Simulation summary

Hf2Nb4ScZr (space group #8) by DFT-HSE06 (remark: doubtful: it includes the strain energy of another functional's geometry) -> relative energy vs. the Cmm2 ordering with 0% heteroatomic pairs 0.045 meV atom⁻¹
Mo2S5TaTe (space group #156) by r2SCAN+D3(BJ) -> B0 57 GPa
C4H20B4Cl2N2O6 (space group #2) by r2SCAN+D3(BJ) -> cell volume per atom 9.3 Å³/atom
AgF4Y (space group #123) by LAK -> cell volume per atom 14.5 Å³/atom
CoFeBi2O8 (space group Cmmm) by optPBE-vdW -> calculated energy band gap 0.00 eV
Au5Pd (space group #123) by PET-OMat-S (machine-learned potential) -> GH 16.26 GPa, Hill-averaged Young's modulus 46.97 GPa, C11 151.4 GPa, C12 129.4 GPa, C13 138.3 GPa, C33 152.5 GPa
BaBiCuS2Se (space group #63) by DFT-r2SCAN -> crystal density 6.002 g/cm3, average nearest-neighbor distance ⟨dNN⟩ 2.613 Å, lattice constant a 4.136 Å, unit cell dimension b 13.73 Å, unit cell dimension c 10.77 Å, average Bi-site bond length (6 nearest neighbors) 2.859 Å
La2LiNbO6 (space group #146) by DFT-PBEsol -> lowest ω_opt(Γ) (< 0 if imaginary) -49.10 cm-1, direction-averaged optical dielectric constant 5.154, orientationally averaged refractive index in the long-wavelength limit 2.270, birefringence (ne − no) -0.088
Nb2SnReSe8 (space group Cm) by r2SCAN+rVV10 -> shortest bond length from Se to its first coordination sphere 2.507 Å, maximum first-shell bond length around selenium 2.732 Å
BrCsGeI2 (space group #47) by PBEsol+D3(BJ) -> CBM effective mass 0.18 m0
ZnBeSeTe (space group P3m1) by MACE-MPA-0 (machine-learned potential) -> cell volume per atom 23.4 Å³/atom
In5MnPt6 (space group #71) by PBEsol+DMFT -> largest local d moment surviving at long times in the paramagnet 4.016 μB, largest instantaneous d-electron local moment 4.104 μB